Simulation summary

copper dialuminide (No. 140), Cl randomly substituted for Al, Al-site fraction 9%, overall site fraction 6.2/100
functional: PBEsol
remark: the lattice partly rebuilt itself on relaxing
typical distance from Cl to the nearest Cl: 3.33 Å
typical distance from Cl to the nearest Cu: 2.62 Å
typical distance from Cl to the nearest Al: 2.39 Å
typical distance from Cu to the nearest Cu: 2.43 Å
typical distance from Cu to the nearest Al: 2.48 Å
typical distance from Al to the nearest Al: 2.72 Å